First-principles data

splitting of surface-bound Ta(HCl)NCl3 into surface-bound TaNCl3 and HCl on the nitrogen-terminated (10-11) face of the epsilon phase of TaN
functional: rev-vdW-DF2
remark: a reactant or product has no intact minimum
breaking Ta-Cl bond distance at the TS: 3.38 Å
magnitude of the TS imaginary frequency with the slab atoms held fixed: 36 cm⁻¹
net Bader charge of the adsorbate at the transition state: -1.21 e
ZPE correction to E_a,fwd: 0.00 eV